L12 MnNi3 [No. 221] (+2% uniaxial strain along [111]) was studied in DFT (LDA), where its net magnetization equals 1.24 μB per atom. Measurements on unstrained Ni0.75Mn0.25 (Pm-3m) find a saturation moment per atom of 1.02 μB (atomically ordered).